Computed values

Formula  System  Functional  Remark  H binding energy relative to interstitial H 5.3 Å into a-In$_{3}$GaZn$_{2}$O$_{8}$, positive if bound, E$_{F}$ at the VBM of a-In$_{3}$GaZn$_{2}$O$_{8}$ [eV]  Binding energy of H relative to interstitial H at 5.3 Å into the amorphous In$_{3}$GaZn$_{2}$O$_{8}$, positive for bound, E$_{F}$ at the a-In$_{3}$GaZn$_{2}$O$_{8}$ midgap [eV]  Hydrogen binding energy with respect to interstitial H 5.3 Å into amorphous In$_{3}$GaZn$_{2}$O$_{8}$ (positive = bound), Fermi level at the conduction-band minimum of amorphous In$_{3}$GaZn$_{2}$O$_{8}$ [eV]
O-site C with added H close to the a-Al$_{2}$O$_{3}$/a-In$_{3}$GaZn$_{2}$O$_{8}$ interface  in the amorphous In$_{3}$GaZn$_{2}$O$_{8}$, 5.3 Å away from interface 1  DFT (r2SCAN)  one site in one model; includes a wider rearrangement of the stack; an unsure charge correction; the passivant doesn't stay bonded at the defect; its depth differs with its charge; not checked against measurements  -0.59  -0.59  -0.59